Simulation summary

formula & space group & theory & result \\
\hline
ordered NaLiS0.5Se0.5 & R3m, #160 & PBEsol & G_Hill 12.65 GPa; isotropic Young's modulus in the Voigt–Reuss–Hill (VRH) scheme 33.50 GPa; C11 46.97 GPa; C12 23.06 GPa; C13 24.95 GPa \\
ordered Hf0.8Zr0.2N & I4/mmm, #139 & PET-MAD-S 1.6 (machine-learned potential) & G_Hill 131.8 GPa; isotropic Young's modulus in the Voigt–Reuss–Hill (VRH) scheme 330.9 GPa; C11 389.2 GPa; C12 205.1 GPa; C13 82.69 GPa; C33 510.0 GPa \\